Task: estimate the DFT-HSE06 result for orthorhombic Ru<sub>2</sub>Ge<sub>3</sub>.
Answer: magnetic moment per atom 0.00 μ_B/atom

Q: What does r²SCAN+rVV10 give for NiRh<sub>2</sub>Sb<sub>3</sub> (space group C2/m)?
A: The magnetic moment per atom is 0.00 μ_B/atom.

Q: What does DFT-r2SCAN give for KNaTc<sub>2</sub>O<sub>6</sub> (space group P4/mmm)?
A: The magnetic moment per atom is 0.00 μ_B/atom.

Task: estimate the r²SCAN+rVV10 result for CuZnSiPSe<sub>2</sub> (space group I-42d).
Answer: magnetic moment per atom 0.00 μ_B/atom

Q: What does DFT-r2SCAN give for Ca2Mg3CdNiS7 (space group P1)?
A: The magnetic moment per atom is 0.00 μ_B/atom.

Task: estimate the DFT-r2SCAN result for SrCaMoO<sub>5</sub> (space group I4/mmm).
Answer: magnetic moment per atom 0.00 μ_B/atom

Q: What does DFT-HSE06 give for Hf<sub>9</sub>Zr<sub>5</sub>Ge<sub>2</sub>O<sub>32</sub> (space group P1)?
A: The magnetic moment per atom is 0.00 μ_B/atom.

Q: What does r²SCAN+rVV10 give for BaBiS<sub>2</sub>F (space group Aem2)?
A: The magnetic moment per atom is 0.00 μ_B/atom.

Task: estimate the DFT-r2SCAN result for AlMo<sub>2</sub>N<sub>5</sub> (space group P-1).
Answer: magnetic moment per atom 0.00 μ_B/atom

Q: What does DFT-r2SCAN give for LaSc<sub>2</sub>Ge<sub>3</sub> (space group P2<sub>1</sub>)?
A: The magnetic moment per atom is 0.00 μ_B/atom.

Task: estimate the DFT-r2SCAN result for HfMnZn<sub>2</sub> (space group P6<sub>3</sub>mc).
Answer: magnetic moment per atom 0.00 μ_B/atom

Q: What does DFT-HSE06 give for YSc<sub>2</sub>N<sub>3</sub> (space group P-3m1)?
A: The magnetic moment per atom is 0.00 μ_B/atom.